Simulation summary

- Cs2CaCl2I2 [I4/mmm, #139]: PBEsol+D3(BJ) (remark: without LO-TO splitting) ω_max(Γ) 283 cm-1
- In6ReO12 [R-3, #148], neutral oxygen self-interstitial, 38-atom cell, from the pure elements: PBEsol E_form -0.79 eV
- NaSi6 [Cmcm, #63]: HSE06 near-Fermi-level density of states (DOS, window half-width ≈ 0.4 eV) 0.204 states/eV per atom
- Mo3VSe8 [Pmm2, #25], neutral selenium vacancy (site 2 of 4), 24-atom cell: r2SCAN+rVV10 average displacement of first-nearest-neighbor atoms away from the defect site 0.042 Å, maximum host-atom displacement Δr_max 0.118 Å
- La2Co2Ge2N (0 1 0) surface [C2/m, #12], 7.9 Å film: LDA near-Fermi-level density of states (DOS, window half-width ≈ 0.2 eV) 0.830 states/eV per atom
- Mn3Sb2 [R-3m, #166]: PBEsol aggregate shear-wave velocity VS 2.822 km s⁻¹, Debye temperature ΘD from the average sound velocity 371.4 K
- MgCdTe2 [R3m, #160], bismuth substitutional on magnesium (site 1 of 2), 1 in 8: PBEsol total magnetic moment per cell 0.926 μ_B, maximum atom-resolved spin moment 0.325 μ_B
- Ti3FeAl3Si2 [P-62m]: MACE-MPA-0 (machine-learned potential) elastic tensor component C44 103.2 GPa, polycrystalline Poisson's ratio ν (Hill average) 0.287